{"compound": "Au2 Ba3 P4 Zn2", "space_group": "P3̄m1", "system": "neutral Vac_Ba (next to 6 Au and 6 P), 33-atom cell", "method": "DFT (PBEsol)", "density of states within about 0.4 eV of the Fermi level [states/eV per atom]": 0.142}
{"compound": "Co3 Fe5 Pt8", "space_group": "Pm", "method": "PBEsol+DMFT", "largest lasting moment of a d shell in the paramagnet [μB]": 2.654, "largest instantaneous moment of a d shell [μB]": 2.864}
{"compound": "Cu5 Rh4", "space_group": "I4/mmm", "system": "Ni_Cu (next to 4 Cu and 8 Rh), 1 in 15", "method": "N12", "remark": "doubtful: it includes the strain energy of another functional's geometry", "substitution energy [eV]": -0.04}
{"compound": "Hf1 Sc5 Zn6", "system": "(010)-oriented film, about 14 Å thick ({110} on the underlying cubic axes), with Zr for the outermost Sc", "method": "DFT (PBEsol)", "density of states within about 0.2 eV of the Fermi level [states/eV per atom]": 1.003}